Calculated properties

Nb2W, (001) film, about 10 Å thick
functional: optPBE-vdW
work function φ: 4.05 eV

Nb2Ti8C7N (No. 9), distant dopant pair
functional: DFT (PBEsol)
electronic DOS in a window of about ±0.4 eV centered on the Fermi energy: 0.377 states/eV per atom
E_int of the pair (< 0 for attraction): -0.016 eV

GaInTe2 (No. 164), ultrathin sheet, 1L nanosheet
functional: HSE06+D3
calculated band gap: 2.08 eV

(110)-oriented ZnRh5W4 surface (No. 123), 3.9 Å thick film
functional: r2SCAN meta-GGA
calculated band gap: 0.00 eV